HSE06 (partly with r²SCAN force constants) + T-matrix and Boltzmann transport gives substitutional Ti on the Al site in aluminium nitride (1 × 10^20 defects per cm^3, each with charge -1 and 2 unpaired electrons, no scattering by free carriers, mean over crystal directions) (remark: the same calculation in r2SCAN missed its lab check on dopants that give free carriers; leaves out scattering by the defect's spin or reorientation) a lattice thermal conductivity at room temperature with defect scattering from the mass difference only of 256 W/mK. PBEsol (partly with r²SCAN force constants) + T-matrix and Boltzmann transport gives interstitial Au in beta-trisilicon tetranitride (defects of charge +1 at 1×10²⁰ cm⁻³, no scattering by free electrons or holes, mean over crystal directions) (remark: the same calculation in r2SCAN missed its lab check on dopants that give free carriers; the defect's scattering is probably a little low; this method makes the pure crystal's conductivity far too high) a lattice thermal conductivity κ_L at room temperature with the defect modeled as a massless force-constant perturbation of 133 W/mK. PBEsol (partly with r²SCAN force constants) + T-matrix and Boltzmann transport gives V on Ga's site in beta-Ga2O3 in C2/m (octahedral Ga site, charge +2, no free-carrier scattering, averaged over directions) (remark: the same calculation in r2SCAN missed its lab check on dopants that give free carriers; the defect's scattering is probably a little low; the change in the bonds probably reaches beyond the atoms calculated) a lattice heat conductivity for 1 × 10¹⁷ defects per cubic centimetre at room temperature of 17.0 W/mK, a κ_ph (T = 300 K, n_def = 1 × 10¹⁸ cm⁻³) of 16.9 W/mK, a κ_L at room temperature with 1 × 10¹⁹ defects/cm³ of 16.5 W/mK, a phonon thermal conductivity at room temperature and a defect density of 1 × 10²⁰ cm⁻³ of 13.6 W/mK and a phonon thermal conductivity at room temperature and a defect density of 1 × 10²¹ cm⁻³ of 7.46 W/mK. PBEsol (partly with r²SCAN force constants) + T-matrix and Boltzmann transport gives substitutional W on the Ga site in gallium(III) nitride (1 × 10^20 defects per cm^3, each with charge +1 and 2 unpaired electrons, no scattering by free carriers, mean over crystal directions) (remark: the same calculation in r2SCAN missed its lab check on dopants that give free carriers; leaves out scattering by the defect's spin or reorientation; from a small supercell, whose images affect the defect strongly) a lattice thermal conductivity at room temperature with defect scattering from the mass difference only of 110 W/mK. HSE06 (partly with r²SCAN force constants) + T-matrix and Boltzmann transport predicts that K on Zn's site in wurtzite ZnO in P63mc (charge -1, no free-carrier scattering, 1e20 defects/cm³, averaged over directions) (remark: the same calculation in r2SCAN missed its lab check on dopants that give free carriers; the defect's scattering is probably a little low) has a 300 K lattice thermal conductivity with phonon MFPs boundary-limited to 20 nm of 9.19 W/mK, a 300 K lattice thermal conductivity with phonon MFPs boundary-limited to 100 nm of 16.2 W/mK and a 300 K lattice thermal conductivity with phonon MFPs boundary-limited to 1000 nm of 24.7 W/mK. PBEsol (partly with r²SCAN force constants) + T-matrix and Boltzmann transport gives interstitial Co in cubic boron monoarsenide in F-43m (q = +1, 2 unpaired spins, without phonon-carrier scattering) (remark: the same calculation in r2SCAN missed its lab check on dopants that give free carriers; leaves out scattering by the defect's spin or reorientation; from a small supercell, whose images affect the defect strongly) a lattice heat conductivity for 1 × 10¹⁷ defects per cubic centimetre at room temperature of 1230 W/mK, a κ_ph (T = 300 K, n_def = 1 × 10¹⁸ cm⁻³) of 1040 W/mK, a κ_L at room temperature with 1 × 10¹⁹ defects/cm³ of 483 W/mK, a phonon thermal conductivity at room temperature and a defect density of 1 × 10²⁰ cm⁻³ of 153 W/mK and a phonon thermal conductivity at room temperature and a defect density of 1 × 10²¹ cm⁻³ of 63.1 W/mK. PBEsol (partly with r²SCAN force constants) + T-matrix and Boltzmann transport predicts that substitutional Cl on the C site in 4H-carborundum (4H structure, orientationally averaged, h site of the C sublattice, charge-neutral, 1 unpaired spin, 1×10²⁰ defects per cm³) (remark: the same calculation in r2SCAN missed its lab check; leaves out scattering by the defect's spin or reorientation; from a small supercell, whose images affect the defect strongly) has a lattice thermal conductivity at room temperature with defect scattering from the mass difference only of 318 W/mK and a lattice thermal conductivity κ_L at room temperature including only the force-constant perturbation of the defect of 210 W/mK. PBEsol (partly with r²SCAN force constants) + T-matrix and Boltzmann transport predicts that substitutional Pt on the Ga site in gallium(III) arsenide (net charge +1 per defect, number density 1 x 10^20/cm^3, scattering by free charge carriers excluded) (remark: the same calculation in r2SCAN missed its lab check on dopants that give free carriers; the defect's scattering is probably a little low; rough, as its electronic state depends on the k-points; the force constants are rough; sensitive to a small gap between the defect's levels) has a lattice thermal conductivity κ_L at room temperature including only the force-constant perturbation of the defect of 14.6 W/mK. r²SCAN + T-matrix and Boltzmann transport gives B on In's site in bixbyite In2O3 in Ia-3 (C2-symmetric In site, charge +2, B relaxed off the site, no free-carrier scattering, 1e20 defects/cm³) (remark: this method missed its lab check on dopants that give free carriers) a lattice thermal conductivity at room temperature with defect scattering from the mass difference only of 12.8 W/mK.